Crystal	Space group	System	Theory	Typical Br–Br NN distance [Å]	Typical d_NN(Br→Mo) [Å]	Typical Mo–Mo NN distance [Å]
Mo (molybdenum)	No. 229	random substitution of molybdenum by bromine, 6.0 defects per 100 lattice sites	PBEsol	3.32	2.60	2.67